formula  space group  case  theory  net moment [μB per atom]
Co2PtPdCuSi  P-4m2, #115  2/2 superlattice  GGA-PBEsol  0.41